Simulation summary

We ran r2SCAN+rVV10 on a rearranged form of bare monoclinic HfO2(001), after replacing 11.4 O per nm² by S (surface unit cell of 1.05 nm²) (remark: a rebuilt layer, which a real surface needn't reach) and found that its broken backbonds per supercell is 6.